DFT-LDA run on SnY4S7 [P-3m1, #164] finished: calculated smallest direct gap = 1.401 eV
GGA-PBEsol run on CeAu2Sn2 [I4/mmm, #139] (remark: doubtful) finished: electronic density of states near the Fermi level (within about 0.2 eV) = 2.082 states/eV per atom, maximum local spin moment = 0.916 Bohr magnetons